Calculated properties

Task: estimate the r2SCAN+D3(BJ) result for monoclinic ordered Zr<sub>0.5</sub>Ti<sub>0.5</sub>SSe (space group C2/m, No. 12).
Answer: cell parameter a 6.238 angstrom, b 3.605 angstrom, unit-cell parameter c 11.81 angstrom, ρ 4.514 g/cm³, average nearest-neighbor distance ⟨d<sub>NN</sub>⟩ 2.559 angstrom and mean Zr–neighbor distance (6 nearest neighbors) 2.654 angstrom

Task: estimate the DFT-r2SCAN result for palladium substituting for gold in A15 AuV<sub>3</sub> (space group Pm-3n, No. 223) (1 in 8).
Answer: cell parameter a 4.840 angstrom, average distance from the impurity site to the 12 nearest atoms 2.682 angstrom and ΔV/V (per-atom volumes) -0.016 %